Relaxed structures from a DFT study of the reaction CCHCHC(C)C* → CCHCHCC* + C* on Ir(211) precovered with 3.7 O per nm²

They can include metastable forms and reference structures, such as a clean host or a free molecule. Learned potentials proposed many of the starting structures, and made any amorphous part.

A slab (Ir72O4), relaxed in rev-vdW-DF2 with the first 36 atoms held:
76
Lattice="10.5678 0 0 -2.1136 10.3543 0 0 0 25" pbc="T T F"
Ir 9.511 0.863 6
Ir 7.397 2.589 6
Ir 5.284 4.314 6
Ir 3.17 6.04 6
Ir 1.057 7.766 6
Ir -1.057 9.492 6
Ir 3.523 0 6.788
Ir 1.409 1.726 6.788
Ir -0.705 3.451 6.788
Ir 7.75 5.177 6.788
Ir 5.636 6.903 6.788
Ir 3.523 8.629 6.788
Ir 5.988 0.863 7.575
Ir 3.875 2.589 7.575
Ir 1.761 4.314 7.575
Ir -0.352 6.04 7.575
Ir 8.102 7.766 7.575
Ir 5.988 9.492 7.575
Ir 0 0 8.363
Ir 8.454 1.726 8.363
Ir 6.341 3.451 8.363
Ir 4.227 5.177 8.363
Ir 2.114 6.903 8.363
Ir 0 8.629 8.363
Ir 2.466 0.863 9.151
Ir 0.352 2.589 9.151
Ir 8.806 4.314 9.151
Ir 6.693 6.04 9.151
Ir 4.579 7.766 9.151
Ir 2.466 9.492 9.151
Ir 7.045 0 9.938
Ir 4.932 1.726 9.938
Ir 2.818 3.451 9.938
Ir 0.705 5.177 9.938
Ir -1.409 6.903 9.938
Ir 7.045 8.629 9.938
Ir 9.5 0.834 10.708
Ir 7.381 2.576 10.722
Ir 5.271 4.294 10.712
Ir 3.159 6.021 10.713
Ir 1.041 7.749 10.716
Ir -1.081 9.472 10.707
Ir 7.743 5.164 11.449
Ir 1.407 1.696 11.476
Ir 9.848 3.424 11.462
Ir 5.612 6.879 11.465
Ir 3.493 8.615 11.488
Ir 1.393 10.332 11.47
Ir 5.99 0.873 12.248
Ir 3.889 2.6 12.279
Ir 1.753 4.335 12.27
Ir -0.345 6.031 12.276
Ir 8.128 7.758 12.272
Ir 5.986 9.518 12.289
Ir 0.018 0.01 13.123
Ir 8.472 1.734 13.113
Ir 6.331 3.463 13.15
Ir 4.238 5.164 13.11
Ir 2.126 6.909 13.124
Ir -0.031 8.625 13.081
Ir 2.457 0.883 13.837
Ir 0.324 2.559 13.756
Ir 8.782 4.269 13.759
Ir 6.712 6.04 13.776
Ir 4.567 7.792 13.782
Ir 2.43 9.427 13.85
Ir 6.999 8.54 14.494
Ir 4.866 1.83 14.605
Ir 2.791 3.451 14.589
Ir 0.708 5.156 14.647
Ir 9.08 6.875 14.594
Ir 5.015 10.262 14.611
O 3.654 0.16 15.312
O 6.321 1.173 15.732
O -0.306 6.317 15.931
O 1.96 4.393 15.988
